Simulation summary

C₁₅H₁₁AsOS₂ [Cc, No. 9] | r2SCAN+rVV10 | effective mass of electrons 2.40 m₀
Rh₃NiLa₂Ge₄ [P4̄m2, No. 115] | r2SCAN meta-GGA | first-neighbor distance r(Ni–Ge) 2.48 Å | first-neighbor distance r(Rh–Ge) 2.48 Å | first-neighbor distance r(La–Rh) 3.27 Å
AuRhLa₂C [P4/mmm, No. 123] | r2SCAN meta-GGA | first-neighbor distance r(Rh–C) 1.93 Å | first-neighbor distance r(La–C) 2.68 Å | first-neighbor distance r(La–Au) 3.30 Å
SnPtSe [P2₁3, No. 198] | r2SCAN meta-GGA | electric field gradient Vzz at Sn 22.5 ×10²¹ V/m² | EFG asymmetry parameter η at the Sn site 0.00 | electric field gradient Vzz at Se -5.50 ×10²¹ V/m² | EFG asymmetry parameter η at the Se site 0.00
Pt₂Rh₂Ru [Immm, No. 71] | r2SCAN meta-GGA | bare Drude plasma energy 7.17 eV | minimum unscreened plasma energy over polarizations 6.56 eV | Q_LSP (−ε′/ε″) at 633 nm 1.1 | solar absorptance of an opaque sample 17 % | luminous transmittance of a 10 nm thick film 11 % | hyperbolic bandwidth 0.00 eV
HfZnN₂ [I4₁/amd, No. 141] | r2SCAN meta-GGA | shear modulus of elasticity 102 GPa | Young's modulus E 261 GPa | Poisson's ratio 0.27 | volumetric mass density 9.95 g/cm^3 | inverse volume compressibility 161 GPa | elastic anisotropy (universal index) 1.7
Pt₄Ca₂P₃ [I4̄m2, No. 119] | r2SCAN meta-GGA | Fermi-level density of states g(EF) in the presence of SOC 0.55 per eV per atom | cohesive energy Ec including the spin-orbit interaction 4.92 eV atom⁻¹
Ga₃RuSc₃Si₂ [P6̄2m, No. 189] | r2SCAN meta-GGA | optical reflectivity R at 450 nm 55 % | optical reflectivity R at 550 nm 47 % | optical reflectivity R at 633 nm 48 % | optical reflectivity R at 650 nm 50 %
AlGa₇Sr₂ [P4̄m2, No. 115] | r2SCAN meta-GGA | enthalpy of formation -0.46 eV atom⁻¹
Rb2Ag2PuTe4 [C2/m] | r2SCAN+rVV10 | plutonium 5f band centre (filled states only, valence band top at zero) -1.38 eV | Te 5s orbital occupancy per atom 1.7 | tellurium 5s band centre (filled states only, valence band top at zero) -10.55 eV | Te 5p orbital occupancy per atom 4.7 | tellurium 5p band centre (filled states only, valence band top at zero) -1.98 eV
Mg₄La [I4/m, No. 87] | r2SCAN meta-GGA | hyperbolic bandwidth 0.00 eV | mean interband ε″ (800–2500 nm) 51
Al₂Sr₂Si₃ [C2/m, No. 12] | r2SCAN meta-GGA | volume-normalised absorption cross-section of a small spherical particle in water over 400–700 nm 9.6 μm²/μm³ | volume-normalised absorption cross-section of a small spherical particle in water over 700–1350 nm 4.0 μm²/μm³
Cu₃Ba₂F₁₀ [C2/m, No. 12] | r2SCAN+U | ΔE_hull 21 meV atom⁻¹ | volumetric mass density 5.40 g/cm^3
VK₂PN₄ [I4̄, No. 82] | r2SCAN meta-GGA | theoretical lowest direct bandgap 1.88 eV
PtCo₃ [I4/mmm, No. 139] | r2SCAN meta-GGA | Fermi-level density of states g(EF) in the presence of SOC 0.84 per eV per atom | cohesive energy Ec including the spin-orbit interaction 4.82 eV atom⁻¹
Zn₂Pd₂Ba [I4/mmm, No. 139] | r2SCAN meta-GGA | shear modulus of elasticity 21.1 GPa | Young's modulus E 57.5 GPa | Poisson's ratio 0.36 | volumetric mass density 7.54 g/cm^3 | inverse volume compressibility 68.3 GPa | elastic anisotropy (universal index) 1.3